Calculated properties

crystal & space group & system & method & remark & result \\
\hline
monoclinic HfO2 & P21/c & Fe on Hf's site, net spin 5 μB at charge +1 and 4 μB at charge 0 & r²SCAN & the spin is unsure; one charge would lose its carrier to a band & mass-weighted displacement ΔQ between the charge states (+1/0) 2.58 amu^½ Å; largest displacement of an atom between the charge states (+1/0) 0.16 Å \\
reaction Ir(C$_2$H$_5$)(CO)$_3$* + H* → Ir(CO)$_3$* + C$_2$H$_6$* on the Ir(111) surface & - & - & harmonic transition-state theory on RPBE//rev-vdW-DF2 & a ligand is bound by another atom than usual; the barrier may be far too high, as the path may not begin at the reactant's lowest pose; only an estimate, as no saddle converged & log10 of the forward rate constant in s⁻¹ (200 °C, per site at unit coverages) 3.8; log10 of the forward rate constant in s⁻¹ (300 °C, per site at unit coverages) 5.6; log10 of the forward rate constant in s⁻¹ (400 °C, per site at unit coverages) 6.8 \\
amorphous Al$_2$O$_3$ surface with an OH density of 7.2 nm⁻² & - & bis(dimethylamino)dimethylsilane adsorbed, surface cell area 1.11 nm² & r²SCAN+rVV10 & one patch of a glass that a learned potential made; the slab has a lower form & change in the cell's dipole moment on adsorption (positive if its positive end points outward) 0.67 e Å; zero-point correction to the adsorption energy 0.14 eV; harmonic entropy of adsorption (250 °C, 1 bar) -249 J/(mol K) \\
a-InGaZnO$_4$ (cooling rate 3 K/ps) & - & O atom (of a hydroxyl; neighbours Zn at 1.94 Å (which has 4 O), In at 2.11 Å (5 O); H at 0.990 Å; 0.99 Å from the defect) at interstitial H (charge +1; as a hydroxyl; nearest metals Zn at 2.5 Å, In at 2.6 Å, Ga at 2.9 Å, Zn at 2.9 Å and Zn at 3.1 Å), 1 eV broadening applied, energy calibrant: measured ZnO peak & r²SCAN with a full core hole & not checked against measurements; a learned potential made the glass; includes a lasting rearrangement of the glass & peak cross-section of the O K-edge absorption (1st of 2 peaks) 1.32 Mb; peak cross-section of the O K-edge absorption (2nd of 2 peaks) 0.76 Mb \\
the gas-phase dissociation EtCOMe → CH3CHC(O)CH3 + H & - & parent molecule: 2-butanone & CCSD(T)//ωB97X-D3(BJ) & not checked against measurements & bond dissociation energy at 0 K 3.88 eV \\
Ni_n cluster (n = 5) adsorbed on a 1T-phase HfS$_2$ monolayer & - & best structure from the search, no reaction with the substrate & rev-vdW-DF2 & the same calculation in r2SCAN+rVV10 missed its lab check; rests on an intact structure that is metastable against reacting with the surface; the program warned about an electronic state & binding energy per atom against free atoms (positive if bound) 4.08 eV \\
Mo & Im$\bar{3}$m & cleavage along a (100) plane decorated with H interstitials, 10.07 H atoms/nm² (1 per primitive in-plane cell), charge-neutral supercell, cleaved between atomic layers 1.58 Å apart & RPBE on rescaled r²SCAN geometries & not checked against measurements; may be of another magnetic state; may depend on the slab's thickness & relaxed work of separation (both faces together) 4.21 J/m² \\
the gas-phase dissociation Si(OH)(OMe)3 → Si(OH)(OMe)2 + OCH3 & - & - & PBE0-D3(BJ)//ωB97X-D3(BJ) & not checked against measurements & bond dissociation energy at 0 K 5.01 eV \\
hydrogen-free a-SiOC containing 9 at.% carbon (Si$_{42}$C$_{10}$O$_{64}$ cell) & - & one Cl2 molecule & r²SCAN+rVV10 & not checked against measurements; the glass is a bond-switching model; for the intact gas, which may also react with the glass; may be too low, as a cell with no path isn't counted; in some cells the top is approximate, as no saddle converged & barrier to permeation (highest point of the easiest path through the glass, relative to the free gas, median over 4 cells) 0.79 eV; barrier to permeation with zero-point energy (highest point of the easiest path through the glass, relative to the free gas, median over 4 cells) 0.83 eV; barrier to diffusion (highest point of the easiest path through the glass, relative to the lowest site, median over 4 cells) 1.42 eV; barrier to diffusion with zero-point energy (highest point of the easiest path through the glass, relative to the lowest site, median over 4 cells) 1.44 eV \\
diamond cubic Si & - & Sc substitutional (Sc$_{Si}$), most stable geometry for each charge state & HSE06 & a charge isn't stable at this strain & change in formation energy at +2% biaxial strain in the (001) plane in the most favourable orientation (charge +1, Fermi level at the valence band top) 14 meV \\
the first intermediate in the aqueous cleavage of the Si-Ge bond of SiH(GeH3)2-GeH3 (a cluster model of SiGe) by OH⁻ & - & 3 further explicit waters, etchant at 1 mol/L, associative path; at this point: adduct & B3LYP-D4/C-PCM & - & Si-Ge distance (bond to the leaving group) 2.391 Å; Si-O distance (new bond) 1.822 Å; angle between the new bond and the bond to the leaving group 93 degrees \\
S substituting for Ni at the (111) twin boundary in MnP-type NiSi & - & one solute atom per 1.14 nm² & PBEsol & not checked against measurements & segregation energy from a substitutional site in bulk NiSi (negative if bound) (most stable site) -1.56 eV \\
SiC & P6$_3$mc & Si recoil, polytype 4H, site: one of the inequivalent positions, coordination: 4 C, cell: 192 atoms at 0 K, recoil: ≈3° off a bond axis and toward that neighbor, angle to closest bond direction: 3°, angle to c: 109°, impact parameter: 0.1 Å to C lying 1.9 Å ahead, recoil energy: 22.6 eV, one run & r²SCAN molecular dynamics & - & distance of the struck atom from its site (at 37.84 fs) 0.98 Å; distance of the struck atom from its site (at 55.08 fs) 0.60 Å; distance of the struck atom from its site (at 83.94 fs) 0.14 Å; distance of the struck atom from its site (at 124.76 fs) 0.29 Å; distance of the struck atom from its site (at 186.19 fs) 0.22 Å; distance of the struck atom from its site (at 276.23 fs) 0.24 Å \\
H$_3$O⁺-mediated Si–N hydrolysis in the SiN_x cluster model Si(NHSiH$_3$)$_2$(NH$_2$)-NH$_2$ in aqueous acid & - & 3 extra explicit H2O, [etchant] = 1 M, associative pathway & DLPNO-CCSD(T)/CBS//B3LYP-D4 plus ωB97M-V/SMD solvation & this method missed its lab check; the change with temperature is unreliable; the vibrations don't confirm a saddle; ωB97M-V's Si-N barriers are far below those from measured etch rates & log10 of the Eyring rate per bond in s⁻¹ (80 °C, 1 mol/L of etchant) 9.2; log10 of the Eyring rate per bond in s⁻¹ (160 °C, 1 mol/L of etchant) 8.2 \\
amorphous Si2N2O & - & reaction Si-N + HBr → Si-Br + H-N of one molecule with one Si-N bond, at one 1.72 Å bond picked for a low transition state, with the attacked Si bonded to 1 O and 3 N, and the leaving N to 3 Si at angles of 87° and 122° to the bond & rev-vdW-DF2 on r²SCAN+rVV10 geometries & not checked against measurements; a learned potential made the glass & energy of the molecule beside the bond before it reacts (relative to the free gas and the empty glass) 0.48 eV \\
oxygen interstitial (O_i) in a-In-Ga-Zn-O with In:Ga:Zn = 2:1:1 & - & at a site where it rests at charge 0 as a peroxide ion, with O bonded to In at 2.25 Å, In at 2.30 Å, In at 2.63 Å, and O bonded to In at 2.18 Å, In at 2.29 Å, In at 2.30 Å & HSE06 & a learned potential made the glass; not checked against measurements, and a related check on crystals missed; a single hole may be bound too weakly; one site in one model; includes a lasting rearrangement of the glass & transition level below conduction band (0/-1) 0.45 eV; transition level below conduction band (-1/-2) 1.60 eV; transition level above valence band (0/-1) 1.80 eV; transition level above valence band (-1/-2) 0.64 eV \\